Calculated properties

At the r2SCAN+rVV10 level, a TiO₂(112) [I4₁/amd]/TlCl(100) junction shows a work of separation of 0.237 J m-2, a shortest distance across the interface of 3.05 Å and an interfacial dipole energy of 0.483 eV.
According to r2SCAN+rVV10, an Al(110)/cubic La₂O₃(110) junction (remark: this method failed a lab check: work of separation) has a work of separation of 1.55 J m-2.
According to r2SCAN+rVV10, P21/m TiS3(10-1) on F-43m CdTe(110) has a work of separation of 0.322 J m-2, a shortest distance across the interface of 2.70 Å and an interfacial dipole energy of 0.0680 eV.
According to r2SCAN+rVV10, a TlBr(110)/ZnSe(110) junction has a work of separation of 0.502 J m-2, a shortest distance across the interface of 2.62 Å and an interfacial dipole energy of -1.17 eV.